ωB97M-V/SMD//B3LYP-D4 with no outer waters predicts that MoCl6²⁻ (aq) (octahedral, S = 1) (remark: a species may have a lower form) has an IAO net charge q(Mo) of 1.20 e, a mean IAO ligand charge ⟨q(Cl)⟩ of -0.53 e and a spin population at the Mo center of 1.85.